First-principles data

Crystal; Space group; Case; Method; Mean nearest-neighbour distance [Å]; Distance between the top and bottom atomic planes of the slab [Å]; Shortest interatomic distance d_min [Å]
rock-salt strontium monotelluride; -; (110) face, 9.4 Å slab; PBEsol; 3.208; 7.180; 3.179
Al2CS; R-3m; (11-20) face, 9.6 Å slab; PBE; 2.122; 8.428; 1.969
Nb2Se3; P21/m; (010) face, 6.9 Å slab; PBE; 2.498; 6.230; 2.417
tungsten diphosphide; Cmc21; (010) face, 16.8 Å slab; PBE; 2.290; 15.84; 2.160